Simulation summary

Q: What does GGA-PBEsol give for Ga2MoTi3 (space group #65)?
A: The volume per atom is 15.3 Å³/atom.